Calculations on vanadium in an interstitial position in silicon-I (ground-state configuration in each charge state) with DD-r2SCAN (remark: the spin is unsure) yield an elastic dipole P at charge +1, Fermi level at the valence band maximum, with P_ij = P δ_ij (positive for expansion of the host) of 4.2 eV.
With r²SCAN, we obtain for the point defect Al_i in rock salt magnesia (at the lowest point of the migration energy curve) (remark: not checked against measurements) an elastic dipole P at charge +3, Fermi level at the valence band maximum, with P_ij = P δ_ij (positive for expansion of the host) of 29.1 eV.